Crystal  Space group  Case  Theory  Remark  Result
aqueous-phase hydrolysis of the Si-O linkage by water in the SiF₃-OSiH₃ cluster representing SiO₂  -  pure water, 3 explicit water molecules added, via the associative pathway  ωB97M-V/C-PCM//B3LYP-D4  this method missed its lab check; in ωB97M-V/SMD it lies below a neighboring minimum, so is no barrier from that side  relative Gibbs energy of TS2 (hydrogen transfer, 25 °C, separated reactants as zero) 19.5 kJ/mol
gaseous Zr(MeCp)2Me(OMe)  -  name: methoxo(methyl)bis(methylcyclopentadienyl)zirconium  ωB97M-V without VV10//ωB97X-D3(BJ)  -  permanent dipole moment 1.77 D
amorphous InGaZnO₄ with an unpassivated surface  -  etch step CH3Cl(g) → CH3 (on 1 O) + Cl (on 2 Zn) (CH3Cl breaking its C-Cl bond), surface unit cell of 1.16 nm²  ωB97M-V//r2SCAN+rVV10  not checked against measurements; one patch of a glass that a learned potential made  activation barrier relative to the adsorbed state 0.70 eV; E_TS − E_separated reactants -0.27 eV; reverse barrier 2.15 eV
tetragonal (P42/nmc) ZrO₂ doped with 25 at.% Sn (cation basis)  -  0 GPa, Zr₂₄Sn₈O₆₄ quasirandom supercell, single configuration  r2SCAN+rVV10  the tetragonal cell is distorted, and is tetragonal only on average  effective coordination number around Sn 5.7; average bond distance of Sn to its bonded neighbors 2.059 Å; effective coordination number around Zr 6.3; average bond distance of Zr to its bonded neighbors 2.140 Å; effective coordination number around O 3.1; average bond distance of O to its bonded neighbors 2.119 Å
interstitial O₂ molecule in 4:1:1 amorphous In-Ga-Zn oxide (ratio In:Ga:Zn)  -  adjacent to a void, where the charge 0 state is a triplet O₂ molecule with no metal bound to either O, Fermi energy at the conduction band edge, relative to gaseous O₂  DD-PBE0  a learned potential made the glass; not checked against measurements, and a related check on crystals missed; without dispersion; one site in one model  defect formation energy, q = 0 0.65 eV; defect formation energy, q = -1 -0.25 eV; defect formation energy, q = -2 -0.40 eV
α-quartz SiO₂  P3₂21  pair made of substitutional Mg on the Si site and substitutional N on the O site, C1-symmetric defect with net charge +1  HSE06 at r2SCAN's lattice  -  d(N–O) at the defect 1.242 Å
1T-ZrS₂ (monolayer, free-standing), defect: Al adatom  -  -  rev-vdW-DF2  such values missed their lab check  (+1/+2) level relative to the valence band maximum 0.31 eV; (+1/+2) level's depth below the conduction band minimum 0.83 eV; CTL (+2/+1) w.r.t. vacuum -6.28 eV
Si(111), with one H on each top Si atom, then modified (H replaced by Br: 5.2 per nm²)  -  recoil ejection of SiBr from the surface, kick along the outward normal to the group SiBr as a whole, which has 3 Si-Si bonds to the surface and whose Si lies 2.23 Å below the highest atom, 1.15 nm² cell at 0 K  r²SCAN  Bader's method divides the host's own bonds unreliably  net atomic charge from Bader analysis of the Si atom about to be kicked 0.55 e; average Bader charge on the bonded Si neighbours prior to recoil 0.00 e
clean Cu(100) slab  -  etch step CH3Cl(g) → CH3 (on 2 Cu) + Cl (on 4 Cu) (CH3Cl breaking its C-Cl bond), surface unit cell of 1.01 nm²  r2SCAN+rVV10  not checked against measurements  adsorption energy before reaction (negative if bound) -0.52 eV; reaction energy referenced to the separated reactants -1.91 eV
Al(acac)3 adsorbed on α-Al₂O₃(0001), hydroxylated to 15.3 bridging OH per nm²  -  0.73 intact molecules per nm²  r2SCAN+rVV10  -  min. d(H···O), H-bond with surface O-H as the donor 2.08 Å; largest change in Al–O bond distance upon adsorption 0.022 Å; largest change in C–O bond distance upon adsorption 0.014 Å; largest Δr(C–C) upon adsorption -0.012 Å
Cl⁻ production by DEA to gas-phase RhHCl₂ with RhHCl as the neutral fragment  -  -  ωB97M-V//ωB97X-D3(BJ)  not checked against measurements; a ground state's spin is unsure  thermochemical threshold at 0 K -0.74 eV
substitutional Ag at the Ta site 4.2 Å below the Si-terminated TaSi₂(101̄2) surface  -  -  RPBE on rescaled rev-vdW-DF2 geometries  the same calculation in rev-vdW-DF2 missed its lab check on pure metals  energy to replace one tantalum atom with silver using the elemental solids as reservoirs 3.70 eV
reaction Ru(cymene)* → Ru(cyclo[C(C(CH3)2)CHCHC(CH3)CHCH])* + H* on Ru(0001)  -  cymene: p-cymene  rev-vdW-DF2  this method missed its lab check  activation barrier relative to the adsorbed reactant 0.93 eV
decomposition of chemisorbed or physisorbed AlClF to surface-bound AlF and Cl on Al/Co-terminated CoAl(110)  -  -  r2SCAN+rVV10//rev-vdW-DF2  the same calculation in rev-vdW-DF2 missed its lab check; the slab's lower magnetic state isn't used  activation barrier relative to the adsorbed reactant 0.18 eV
clean NiSi(010) with adsorbed SiH₂, face indexed in Pnma with b the shortest axis  -  0.89 intact molecules per nm²  rev-vdW-DF2  the thin slab distorts; the surface is metastable, as it has a lower form; at best metastable, as a reacted form is lower in r2SCAN+rVV10; a bond of the surface opens  length of the shortest adsorbate-to-surface Si-Ni bond 2.27 Å
a Si dangling bond (backed by three C) near the interface of SiO2 on the polar faces of 4H-SiC  -  0.8 Å into the 4H-SiC from interface 1, the Si face, (0001), of 4H-SiC against SiO2, total charge 0, reaction: Si-Cl + H2O → Si-OH + HCl  r2SCAN + transition-state theory with a kT/h prefactor  one path at one site in one model; an end point may not be fully relaxed; the path dips below its end; not checked against measurements  log10(k_rev/s⁻¹) with zero-point energy correction at 125 °C -11.2; log10(k_rev/s⁻¹) with zero-point energy correction at 400 °C -1.1